Calculated properties

r2SCAN+SOC run on Sr2ZnIn2 intermetallic (C2/m), neutral vacancy on the Sr sublattice (8-fold site), supercell size: 30 atoms, reference: pure elements (remark: doubtful: it includes the strain energy of another functional's geometry) finished: formation energy = 2.31 eV
r²SCAN run on ordered Hf0.5Ti0.5N (P63/mmc), neutral vacancy on the Hf sublattice, supercell size: 32 atoms, reference: pure elements (remark: doubtful) finished: formation energy = 3.88 eV
PBEsol run on TaRuFeAl intermetallic (F-43m), neutral vacancy on the Fe sublattice, supercell size: 32 atoms, reference: pure elements (remark: doubtful) finished: formation energy = 2.27 eV
rMS-RPBEl run on Sc5Pd2As (scandium palladium arsenide) (Fmmm), neutral Sc self-interstitial, supercell size: 32 atoms, reference: pure elements (remark: doubtful: it includes the strain energy of another functional's geometry) finished: formation energy = 3.54 eV
r²SCAN run on Ba2Ag intermetallic (P31m), neutral vacancy on the Ba sublattice (11-fold site), 27-atom host supercell, Ba-rich regime (remark: doubtful: it includes the strain energy of another functional's geometry) finished: formation energy = 0.24 eV
PET-OMAD-S (machine-learned potential) run on Sc4Os7Ge6 (Im-3m), neutral Sc vacancy, 34-atom cell, from the pure elements finished: formation energy = 4.24 eV
PET-OMat-S (machine-learned potential) run on Nb2Ge (niobium germanide) (I4/mcm), neutral vacancy on the Ge sublattice, 24-atom host supercell, Nb-rich regime finished: formation energy = 1.37 eV
PBEsol run on Sc6ZnIn (P4/mmm), neutral Sc vacancy (next to 4 In and 8 Sc), 32-atom cell, from the pure elements finished: formation energy = 1.56 eV
SevenNet-0 (machine-learned potential) run on MgCoB (magnesium cobalt boride) (P4/nmm), neutral vacancy on the Mg sublattice, supercell size: 24 atoms, reference: pure elements (remark: doubtful: it relaxed to a cell whose proportions differ from the given one's by over 8%) finished: formation energy = 1.39 eV
r²SCAN run on Y2AgCu4Ga3 intermetallic (P-4m2), neutral vacancy on the Ga sublattice (5-fold site), supercell size: 30 atoms, reference: pure elements finished: formation energy = 1.40 eV
MACE-MPA-0 (machine-learned potential) run on TaVFe4 intermetallic (F-43m), neutral vacancy on the Ta sublattice, supercell size: 24 atoms, reference: pure elements finished: formation energy = 3.62 eV
SevenNet-0 (machine-learned potential) run on RbInP (rubidium indium phosphide) (C2/m), neutral F interstitial defect, supercell size: 36 atoms, reference: pure elements finished: formation energy = -3.61 eV
HSE06 run on TiIrGe (P-6m2), neutral Ti vacancy, 36-atom cell, from the pure elements (remark: doubtful: it includes the strain energy of another functional's geometry) finished: formation energy = 3.23 eV
HSE06 run on Y8GaAl2 intermetallic (P-1), neutral Ga self-interstitial, supercell size: 33 atoms, reference: pure elements (remark: doubtful: it includes the strain energy of another functional's geometry) finished: formation energy = -0.68 eV
mBEEF run on Pt5Al (P4/mmm), neutral Pt vacancy (site 2 of 3), 54-atom cell, Al-rich (remark: doubtful: it includes the strain energy of another functional's geometry) finished: formation energy = 1.23 eV
HSE06 run on ScTaFe4 intermetallic (F-43m), neutral C interstitial defect, supercell size: 24 atoms, reference: pure elements (remark: doubtful: it includes the strain energy of another functional's geometry) finished: formation energy = 2.07 eV
HSE06 run on Zr4AlC3 (zirconium aluminum carbide) (P63/mmc), neutral C-on-Al antisite, supercell size: 48 atoms, reference: pure elements (remark: doubtful: it includes the strain energy of another functional's geometry) finished: formation energy = 3.13 eV
LDA run on TiWAl6 (C2/m), neutral N interstitial, 24-atom cell, from the pure elements (remark: doubtful: it includes the strain energy of another functional's geometry) finished: formation energy = -0.52 eV
PBEsol run on CN2Ti3 (P4/nmm), neutral vacancy on the C sublattice, supercell size: 48 atoms, reference: pure elements finished: formation energy = 0.94 eV
AM05 run on Sr5Ag3 (Fmmm), neutral Ag interstitial, 32-atom cell, Sr-rich (remark: doubtful: it includes the strain energy of another functional's geometry) finished: formation energy = 1.21 eV
HSE06 run on SrIrSi (strontium iridium silicide) (P4/nmm), neutral Si-on-Ir antisite, supercell size: 24 atoms, reference: pure elements (remark: doubtful: it includes the strain energy of another functional's geometry) finished: formation energy = 3.01 eV
PBEsol run on Al3AsPSb (P1), neutral vacancy on the Al sublattice (site 1 of 6), supercell size: 48 atoms, reference: pure elements (remark: doubtful) finished: formation energy = 3.53 eV
HSE06 run on Cs2AgAs (cesium silver arsenide) (Cmcm), neutral vacancy on the Cs sublattice, supercell size: 32 atoms, reference: pure elements (remark: doubtful: it includes the strain energy of another functional's geometry) finished: formation energy = 1.32 eV
r²SCAN run on B3LiN6Sr4 (Im-3m), neutral vacancy on the Sr sublattice, supercell size: 28 atoms, reference: pure elements finished: formation energy = 6.89 eV
LDA run on CS4Se3Y8 (R-3m), neutral vacancy on the Se sublattice, supercell size: 32 atoms, reference: pure elements (remark: doubtful: it includes the strain energy of another functional's geometry) finished: formation energy = 4.26 eV
HSE06 run on C3N4Zr8 (C2/m), neutral C-on-N antisite (site 2 of 3), supercell size: 30 atoms, reference: pure elements (remark: doubtful: it includes the strain energy of another functional's geometry) finished: formation energy = 1.32 eV
r²SCAN run on LaHfCo10 (Pmmm), neutral Co vacancy (site 3 of 5), 24-atom cell, from the pure elements finished: formation energy = 1.45 eV
r²SCAN run on Sr3PdGa3 (P-1), neutral H interstitial, 28-atom cell, from the pure elements finished: formation energy = -0.39 eV
PBEsol run on As3La8NP3 (R-3m), neutral vacancy on the P sublattice, supercell size: 30 atoms, reference: pure elements finished: formation energy = 3.32 eV
MACE-MPA-0 (machine-learned potential) run on K3ZrTa2O9 (potassium zirconium tantalum oxide) (P-3m1), neutral O self-interstitial, supercell size: 45 atoms, reference: pure elements finished: formation energy = 1.09 eV
HSE06 run on Ga7P3As2Sb2 (Cm), neutral P vacancy (site 3 of 3), 42-atom cell, from the pure elements (remark: doubtful: it includes the strain energy of another functional's geometry) finished: formation energy = 3.89 eV
MACE-MPA-0 (machine-learned potential) run on Hf5Bi4 intermetallic (I4/m), neutral Bi self-interstitial, 27-atom host supercell, Bi-rich regime finished: formation energy = 2.64 eV